1. Fe2Co3Ni3 (space group No. 99): SevenNet-0 (machine-learned potential) shear modulus (Hill average) 44.10 GPa, Young's modulus (Hill average) 120.7 GPa, elastic constant C11 185.3 GPa, elastic constant C12 142.3 GPa, elastic constant C13 137.4 GPa, elastic constant C33 174.9 GPa
2. Ag (space group Fm-3m): GFN1-xTB (tight binding) shear modulus (Hill average) 21.96 GPa, Young's modulus (Hill average) 61.86 GPa, elastic constant C11 130.5 GPa, elastic constant C12 103.2 GPa, elastic constant C44 30.20 GPa; vs observed: shear modulus 27 GPa (isotropic), Young's modulus 80 GPa (fcc, 293 K), C11 122 GPa (cubic, 298 K), C12 91.5 GPa (single crystal, 293 K, ultrasonic), C44 46.1 GPa (fcc, 298 K)